Computed values

| Formula | Symmetry | System | Method | Remark | Result |
|---|---|---|---|---|---|
| YSi3N5 | P2_12_12_1, no. 19 | magnesium substitutional on yttrium (Mg_Y) | DD-RSH-CAM | further charges may be stable | (0/-1) acceptor level above the valence band 1.60 eV; (0/-1) acceptor level below the conduction band 4.30 eV |
| barium nickel sulfide BaNi2S4 | P2_1/m, no. 11 | (001) surface plane, top layer S, then 2 S, from the bulk band edges | r2SCAN | - | EA 5.33 eV |
| m-HfO2 | - | silicon–aluminum complex (Si_Hf–Al_Hf) | HSE06 | the host may rearrange around Al_Hf–Si_Hf(+1) | total magnetic moment in charge state +1 2 Bohr magnetons |
| KSnC2O4F | P2_1/c, no. 14 | (111) surface plane, top layer Sn, then a half-occupied layer of O, O, F and K | r²SCAN+rVV10 | - | half the trace of the surface stress tensor (tensile positive) 0.2 N/m |